DFT results

We ran DFT-LDA on PdPb2 (I4/mcm) (+0.5% biaxial strain in the (001) plane) and found that its density of electronic states g(E) within roughly 0.2 eV on either side of the Fermi level is 0.502 states/eV per atom.
We ran r²SCAN on PtCu5Al2 (R-3m) (at 6 GPa) and found that its density of electronic states g(E) within roughly 0.2 eV on either side of the Fermi level is 0.238 states/eV per atom.
We ran GGA-PBE on TiMoN2 (P3m1) and found that its density of electronic states g(E) within roughly 0.2 eV on either side of the Fermi level is 0.519 states/eV per atom, its electron spin polarization in an energy window around E$_F$ is -9.40 % and its maximum local spin moment is 0.234 μ_B.
When a sheet of molybdenum ditelluride is calculated with WC, the density of electronic states g(E) within roughly 0.2 eV on either side of the Fermi level is 0.216 states/eV per atom.
When tetragonal chromium monoboride (-0.5% [100] uniaxial strain) is calculated with GGA-PBEsol, the density of electronic states g(E) within roughly 0.2 eV on either side of the Fermi level is 0.516 states/eV per atom and the energy difference ΔE with respect to the unstrained lattice is 0.340 meV per atom.
We ran GGA-PBEsol on orthorhombic platinum silicide (Pnma, #62) (+2.4% [100]/[001] shear strain) and found that its density of electronic states g(E) within roughly 0.2 eV on either side of the Fermi level is 0.226 states/eV per atom, its energy difference ΔE with respect to the unstrained lattice is 2.563 meV per atom and its τ$_{shear}$ is 2.345 GPa.
We ran DFT-LDA on CuSbF4 (Cmmm) (at 6 GPa) (remark: doubtful) and found that its density of electronic states g(E) within roughly 0.2 eV on either side of the Fermi level is 0.509 states/eV per atom.
When hcp iridium (P6$_3$/mmc, #194) is calculated with GGA-PBE, the density of electronic states g(E) within roughly 0.2 eV on either side of the Fermi level is 1.151 states/eV per atom and the Fermi-surface average of v$_F$ is 5.393 10⁵ m/s.
When Ti$_4$Si$_3$Ge (P2/m, #10) (+2% biaxial strain parallel to (100)) is calculated with r²SCAN, the density of electronic states g(E) within roughly 0.2 eV on either side of the Fermi level is 0.497 states/eV per atom, the energy difference ΔE with respect to the unstrained lattice is 8.450 meV per atom and the ⟨σ$_∥$⟩ (tension positive) is 4.233 GPa.
When CoMn (R$\bar{3}$m, #166) is calculated with GGA-PBE (remark: doubtful), the density of electronic states g(E) within roughly 0.2 eV on either side of the Fermi level is 1.664 states/eV per atom and the Fermi-surface average of v$_F$ is 3.193 10⁵ m/s.
We ran r²SCAN on Si$_2$GeSn (R3m, #160) (-1.5% [11$\bar{2}$0] uniaxial strain) and found that its density of electronic states g(E) within roughly 0.2 eV on either side of the Fermi level is 0.032 states/eV per atom, its energy difference ΔE with respect to the unstrained lattice is 2.123 meV per atom and its uniaxial stress (+ tensile, − compressive) is -1.849 GPa.
We ran r²SCAN on La$_2$CoSnO$_6$ (Fm$\bar{3}$m, #225) (under an applied pressure of 5 GPa) and found that its density of electronic states g(E) within roughly 0.2 eV on either side of the Fermi level is 0.564 states/eV per atom, its electron spin polarization in an energy window around E$_F$ is -95.35 % and its maximum local spin moment is 2.475 μ_B.